| Crystal | Space group | Case | Theory | Local magnetic moment on Nb in the transition state [Bohr magnetons] | Relaxation volume at the saddle point [Å3] | Minimum Nb-Si distance at the transition state [angstrom] | Minimum Nb-Ti distance at the transition state [angstrom] |
|---|---|---|---|---|---|---|---|
| TiSi₂ | Fddd | Nbᵢ migration, axes labelled in order of increasing length, a to c | r2SCAN | 0.0 | 27.9 | 2.45 | 2.50 |